First-principles data

BiMnSnO5 [Pbam], temperature: 300 / Boltzmann equation in r2SCAN+U / average phonon linewidth-to-frequency ratio at 300 K from the Boltzmann transport equation with r2SCAN+U: 2.53 % / coherence fraction κ$_{C}$/κ$_{L}$ at 300 K (r2SCAN+U, BTE): 20.00 %